Calculated properties

r2SCAN+rVV10 gives tetragonal Al2GeSe in I-42d a formation energy of -0.42 eV/atom.
the study of a defect (r2SCAN, against HSE06's band edges) predicts that the point defect Co_i in tetragonal Hf3GeO8 in I-42m has a defect's formation energy in mid-gap, under the growth that favours it of 3.29 eV and an interstitial's formation energy in mid-gap, from its element of 3.29 eV.